Computed values

| crystal | space group | system | lab value | theory | remark | result |
|---|---|---|---|---|---|---|
| B20 MnSi | P213 | - | formation enthalpy = -60.7 kJ/mol (298 K) | DFT (PBEsol) | doubtful: it includes the strain energy of another functional's geometry | energy of formation -0.56 eV/atom |
| SrCaPCl | P4/mmm | (110) surface, 15.2 Å film | - | r2SCAN meta-GGA | - | mean distance to the nearest neighbour 2.879 Å; distance between the film's outermost nuclei 12.49 Å; shortest distance between two atoms 2.877 Å |
| chalcopyrite CuGaS2(110) surface | - | 5.6 Å thick | bulk CuGaS2 (chalcopyrite, I-42d): band gap = 2.4 eV (300 K) | r2SCAN meta-GGA | - | calculated smallest direct gap 1.552 eV |
| rock-salt NZr | - | - | - | DFT (PBEsol) | - | density of states within about 0.2 eV of the Fermi level 0.336 states/eV per atom; mean Fermi velocity 10.14 10⁵ m/s |
| BiSbSe3 | C2/m | two-dimensional (2D) nanosheet, 2-layer | - | GLLB-SC | - | calculated smallest direct gap 1.063 eV |
| BC2N | Pmm2 | v_{B}^0 center, 32-atom cell, μi = μi(pure element) | - | DFT (PBEsol) | - | defect formation energy 5.72 eV |
| C7Ge4Si | Cm | - | - | PET-MAD-S 1.6 (machine-learned potential) | doubtful: the cell and its end members may not have kept one structure | energy of mixing from Si5C7 and Ge5C7 in the Cm structure 99.90 meV/atom |
| hcp Ag | P63/mmc | (10-10) surface, 7.5 Å film | bulk Ag (Fm-3m): band gap = 0 eV (a metal, no gap) | SCC-DFTB (tight binding) | - | calculated band gap 0.00 eV |
| Ga2NaTe4Tl | I422 | - | - | DFT (PBEsol) | - | density 6.392 g/cm³; mean distance to the nearest neighbour 2.837 Å; lattice constant a 8.206 Å; lattice constant c 6.769 Å; mean distance from Tl to its 10 nearest neighbours 3.450 Å; mean distance from Na to its 10 nearest neighbours 3.450 Å |
| ordered Mg0.25Zn0.75O | Pm | N_{O} center (site 4 of 8), dopant: N, 6.25% | - | HSEsol | - | calculated gap between filled and empty levels 0.000 eV |
| CsRbPdCl6 | F-43m | - | - | DFT (PBEsol) | - | static permittivity 6.5 |
| Mg6S4SeTe | P3m1 | Cl_{S} center (site 2 of 4), 1 in every 16 substituted | - | DFT (PBEsol) | - | lattice constant a 4.144 Å; lattice constant c 20.14 Å; mean distance from the doped site to its 4 nearest neighbours 2.659 Å; change in volume per atom 0.945 % |